Simulation summary

At the r2SCAN meta-GGA level, an O atom (bonded to 2 In and 2 Ga at 1.91 to 2.42 Å) in a-In-Ga-O (cation ratio In:Ga = 2:1) (defect-free, quenched sample 4) (remark: such values missed their lab check; a learned potential made the glass) shows a ¹⁷O quadrupole coupling C_Q (eQV_zz/h) of 3.10 MHz and an EFG tensor asymmetry of 0.76.
At the r2SCAN meta-GGA level, an O atom (bonded to 3 Ga; 3.64 Å from the defect) at interstitial H (charge -1; as H on metal; nearest metals Zn at 1.7 Å, Ga at 1.8 Å, Zn at 3.1 Å, Zn at 3.2 Å and Ga at 3.2 Å) in a-Ga-Zn-O (cation ratio Ga:Zn = 1:1) (remark: such values missed their lab check; a learned potential made the glass; usually not the lowest form at this charge) shows a ¹⁷O quadrupole coupling C_Q (eQV_zz/h) of 5.41 MHz and an EFG tensor asymmetry of 0.57.
According to LAK on r2SCAN geometries, an O atom (bonded to 2 In and 1 Ga; 3.01 Å from the defect) at interstitial H (charge -1; as a hydroxyl; nearest metals In at 2.6 Å, In at 2.7 Å, In at 2.7 Å, In at 2.8 Å and In at 2.9 Å) in In-Ga-Zn oxide (amorphous, 2:3:1 metal atomic ratio) (remark: such values missed their lab check; a learned potential made the glass; it may ionize in a larger cell; metals trap two of the electrons, and in HSE06 such forms are almost never as stable as charge +1; includes a lasting rearrangement of the glass) has a ¹⁷O quadrupole coupling C_Q (eQV_zz/h) of 5.59 MHz.
At the HSE06 on r2SCAN geometries level, an O atom (bonded to 1 In, 1 Ga and 1 Zn at 1.84 to 2.15 Å) in In-Ga-Zn oxide (amorphous, 1:3:2 metal atomic ratio) (defect-free, quenched sample 6) (remark: such values missed their lab check; a learned potential made the glass) shows a ¹⁷O quadrupole coupling C_Q (eQV_zz/h) of 4.09 MHz.
According to r2SCAN meta-GGA, an O atom (bonded to 2 In and 2 Zn at 1.98 to 2.18 Å) in amorphous In-Ga-Zn oxide (In:Ga:Zn = 1:1:2) (defect-free, quenched sample 8) (remark: such values missed their lab check; a learned potential made the glass) has a ¹⁷O quadrupole coupling C_Q (eQV_zz/h) of -2.49 MHz and an EFG tensor asymmetry of 0.85.
According to r2SCAN meta-GGA, an O atom (bonded to 3 Ga at 1.84 to 1.93 Å) (the higher in coupling of 2 such) in a-Ga-Zn-O (cation ratio Ga:Zn = 5:1) (defect-free, quenched sample 3) (remark: such values missed their lab check; a learned potential made the glass) has a ¹⁷O quadrupole coupling C_Q (eQV_zz/h) of 6.00 MHz and an EFG tensor asymmetry of 0.17.
At the HSE06 on r2SCAN geometries level, an O atom (bonded to 3 Ga; 3.01 Å from the defect) at an O vacancy (charge 0; the missing O was bonded to 1 In, 1 Ga and 1 Zn; nearest metals In at 1.3 Å, Ga at 1.7 Å, Zn at 3.2 Å, In at 3.4 Å and Zn at 3.5 Å) in amorphous In-Ga-Zn oxide (In:Ga:Zn = 1:2:1) (remark: such values missed their lab check; a learned potential made the glass; includes a lasting rearrangement of the glass) shows a ¹⁷O quadrupole coupling C_Q (eQV_zz/h) of 6.56 MHz.
At the LAK on r2SCAN geometries level, an O atom (bonded to 3 Ga; 2.32 Å from the defect) at interstitial H (charge -1; as H on metal; nearest metals Ga at 1.6 Å, Ga at 1.8 Å, Zn at 2.8 Å, Ga at 3.1 Å and In at 3.2 Å) in In-Ga-Zn oxide (amorphous, 1:4:1 metal atomic ratio) (remark: such values missed their lab check; a learned potential made the glass; usually not the lowest form at this charge) shows a ¹⁷O quadrupole coupling C_Q (eQV_zz/h) of 5.74 MHz.
At the HSE06 on r2SCAN geometries level, an O atom (bonded to 4 Zn; 3.28 Å from the defect) at an O vacancy holding one H (charge +1; as H on metal; the missing O was bonded to 1 Ga and 2 Zn; nearest metals Ga at 1.8 Å, Zn at 1.9 Å, Zn at 2.4 Å, Zn at 3.3 Å and Zn at 3.6 Å) in a-Ga-Zn-O (cation ratio Ga:Zn = 1:5) (remark: such values missed their lab check; a learned potential made the glass) shows a ¹⁷O quadrupole coupling C_Q (eQV_zz/h) of 2.64 MHz.
At the HSE06 on r2SCAN geometries level, an O atom (bonded to 2 In and 2 Zn at 1.97 to 2.18 Å) in a-In-Zn-O (cation ratio In:Zn = 2:1) (defect-free, quenched sample 6) (remark: such values missed their lab check; a learned potential made the glass) shows a ¹⁷O quadrupole coupling C_Q (eQV_zz/h) of -2.53 MHz.
According to LAK on r2SCAN geometries, an O atom (bonded to 3 In; 3.23 Å from the defect) at interstitial H (charge +1; as a hydroxyl; nearest metals Ga at 2.4 Å, Zn at 2.5 Å, In at 2.6 Å, In at 3.1 Å and Zn at 3.1 Å) in a-InGaZnO₄ model prepared by cooling at 3 K/ps (remark: such values missed their lab check; a learned potential made the glass) has a ¹⁷O quadrupole coupling C_Q (eQV_zz/h) of 4.29 MHz.
According to r2SCAN meta-GGA, an O atom (bonded to 1 In and 2 Ga; 3.21 Å from the defect) at an O vacancy (charge 0; the missing O was bonded to 2 In and 1 Ga; nearest metals In at 1.3 Å, In at 1.9 Å, Ga at 2.6 Å, Zn at 3.1 Å and In at 3.9 Å) in amorphous In-Ga-Zn oxide (In:Ga:Zn = 4:1:1) (remark: such values missed their lab check; a learned potential made the glass; the sign means little, as η is near 1) has a ¹⁷O quadrupole coupling C_Q (eQV_zz/h) of -4.87 MHz and an EFG tensor asymmetry of 1.